crystal, space group, case, theory, remark, result
Sr2ZnNBi, P21/m, "Si substituting for Bi, 1 in 6", TM, -, calculated HOMO-LUMO gap 0.000 eV
Ru3RhAl4(110) slab, #123, film thickness 4.2 Å, HSE06, -, workfunction 4.71 eV
ZnAl, #129, -, PET-OMat-S (machine-learned potential), -, E_f 0.01 eV per atom
Cu2AgInTiSe4, P-42m, -, HSE06, -, directionally averaged hole effective mass (harmonic mean) 1.031 mₑ
MgV2Cl6, #12, -, PBEsol+DMFT, not the ground state, calculated electronic band gap 3.32 eV
CdSbO3, #146, -, PBEsol, doubtful, directionally averaged hole effective mass (harmonic mean) 2.238 mₑ
Ag4SnSe5, -, "film with its surfaces parallel to the (001) planes, thickness of about 8 Å, with substitution of the outermost Sn by Ti", LDA, -, density of states N(E) averaged over approximately E_F ± 0.2 eV 0.451 states/eV per atom
HfPd9Bi2, P4/mmm, "neutral Pd vacancy (site 2 of 4), 24-atom cell", r2SCAN, -, average outward displacement of the defect's nearest neighbors -0.021 Å; max. displacement of host atoms 0.088 Å
Nb3Al2C, #213, "Ga_Al defect, 1 in every 8 substituted", PBEsol, -, energy of substitution -0.05 eV
Cd3Zn6Se3AsTe5, #8, middle pair, PBEsol+D3(BJ), doubtful: it includes the strain energy of another functional's geometry, pair interaction energy E_int (negative values indicate attraction) -0.015 eV
Co3PtNi2(11-20) slab, #156, film thickness 3.8 Å, HSEsol, -, net magnetization 1.39 Bohr magnetons per atom
GdVO4, I41/amd, "Si substituting for O, 1 in 24", RS-DDH, doubtful, calculated maximum bandgap in the neighbourhood of the Fermi energy 1.654 eV